Task: estimate the PET-OMat-S (machine-learned potential) result for a neutral Sb-on-P antisite defect (site 3 of 3) in Ga8P3As2Sb3 (P3m1) (48-atom supercell, elemental reference states).
Answer: formation energy 0.42 eV

Q: What does vdW-DF-C09 give for the neutral S vacancy (next to 1 S) in a sheet of AsS2 (30-site supercell, μ_S at the S-rich limit) (remark: doubtful: it includes the strain energy of another functional's geometry)?
A: The formation energy is 0.80 eV.